First-principles data

* the gas-phase dissociation Hf(NH2)(NMe2)3 → Hf(NH2)(NMe2)2 + NMe2: r²SCAN-D4//ωB97X-D3(BJ) (remark: not checked against measurements) 0 K bond dissociation energy 3.80 eV
* the gas-phase protolysis IrH(CO)4 + HCl → IrCl(CO)4 + H2: CCSD(T)//ωB97X-D3(BJ) (remark: the same calculation in ωB97M-V missed its lab check on transition metals' reaction enthalpies) ΔrH(298 K) 17.6 kJ mol⁻¹
* (0001)-oriented β-Si3N4 with 6.0 NH2 and 6.0 NH surface species per nm², band of the antisymmetric deformation of CH3 bonded to O (mixed with the antisymmetric deformation of CH3 bonded to C; 2 modes per cell) at the reacting site after the step N-H* + Hf(MeCp)2Me(OMe) → N-Hf(MeCp)2(OMe)* + CH4, supercell cross-section 1.5 nm²: DFT-PBEsol (remark: not checked against measurements; the product may have lower forms; rough, from few k-points) IR intensity per cell summed over both in-plane directions 27 km/mol
* gas-phase ion-pair formation e⁻ + InMe2(OSiMe3) → InMe2⁺ + OSiMe3⁻ + e⁻: B2GP-PLYP-D3(BJ)//ωB97X-D3(BJ) (remark: not checked against measurements) thermochemical threshold Eth(0 K) 7.14 eV
* Re(0001) with 8.6 O per nm² on its terrace, etch step *ReO + *O → ReO2(g) (the Re is an adatom, and takes O from the terrace), 1.05 nm² cell: r²SCAN+rVV10 (remark: not checked against measurements) activation energy 1.01 eV
* (3 2 0)-oriented AlRu surface in Pm-3m, off-axis (110), non-reconstructed, step termination of second-lowest PBEsol energy at midpoint μ, min. coordination 8 at Ru, Al deficiency of 0.5 atoms/period after accounting for bulk and terraces: RPBE on rescaled PBEsol geometries (remark: not checked against measurements) E_surf (chemical potentials midway between the pure elements' limits) 2.58 J/m²
* V–Rh pair (neutral atoms, isolated), for the lowest-energy unrestricted determinant found: scalar-relativistic r²SCAN ⟨S²⟩(R = 0.25 Å) 0.00, ⟨S²⟩(R = 0.3 Å) 0.00, ⟨S²⟩(R = 0.35 Å) 0.00, ⟨S²⟩(R = 0.4 Å) 0.00, ⟨S²⟩(R = 0.45 Å) 0.00, ⟨S²⟩(R = 0.5 Å) 2.00
* wurtzite GaN with In on 16.7% of the cation sites, (0001) film at -1% biaxial strain, one quasi-random Ga40In8N48 cell, single domain: r²SCAN+rVV10 (remark: this method missed its lab check) piezoelectric modulus d33,f of a laterally clamped film along the surface normal 2.03 pm/V
* bare, unpassivated (100) TiN, N atom (bonded to H and 2 C, and to Ti of the surface) of intact adsorbed HNMe2, θ = 0.86 nm⁻²: r²SCAN+rVV10 bond distance R(N–H) 1.02 Å, bond distance R(N–C) 1.47 Å, r(N_ads–Ti_surf) 2.34 Å, height above the topmost non-hydrogen atom of the adsorbate-free surface 2.3 Å
* antipolar o-HfO2 (Pbca) containing 6.25% La and 6.25% Gd on a cation basis plus compensating V_O on 3.12% of the O sublattice, fully relaxed, single Hf28La2Gd2O62 SQS: DFT-PBEsol (remark: not checked against measurements) total energy difference with respect to the polar Pca2_1 polymorph -3.0 meV per formula unit
* adsorbate-free (111) surface of CoSi2 with Si/Co/Si as its top three atomic layers, surface Co atom (bonded to 7 Si, and to Al of the adsorbate; 0.5 Å below the adsorbate-free surface's top heavy atom) beside reacted AlH3(NMe3) (split into C3H11AlN (on Co and Si) and H (on Co)), θ = 0.91 nm⁻²: r²SCAN ΔSCF on r²SCAN+rVV10 geometries (remark: its lab check passed, but had no case like this; its calibration, in a metal, may not carry over; other products may be lower) BE(Co 2p3/2) relative to the Fermi edge with single-line experimental calibration 778.65 eV
* ZrO2:La,Cl (P21/c monoclinic) with 3.12% cation-site La and 1.56% anion-site Cl, fully relaxed, single Zr31LaO63Cl SQS: r²SCAN+rVV10 (remark: not checked against measurements) average high-frequency dielectric constant ε∞ 4.93